LAK + Landauer transport gives the Σ27 (115)[1-10] symmetric tilt grain boundary in fcc Cu (remark: the same calculation in r2SCAN missed its lab check; may depend on the cell's size; the boundary changed form in its last relaxation) a specific resistance of 0.124 fΩ m², a mean electron reflection probability of 12.3 % and a Landauer conductance per area of 0.9885 ×10¹⁵ S/m².